Calculated properties

Q: What does PBEsol give for SrLaPSe [R3m] (ε_biax = +0.8% in the (0001) plane)?
A: The E(ε) − E(0) is 1.157 meV/atom and the average in-plane normal stress (+ tensile, − compressive) is 0.810 GPa.

Q: What does rigid-ion Morse (force field) give for Mg₂ZnO₃ [Cc] (ε_biax = -2.4% in the (001) plane)?
A: The E(ε) − E(0) is 10.09 meV/atom and the average in-plane normal stress (+ tensile, − compressive) is -5.749 GPa.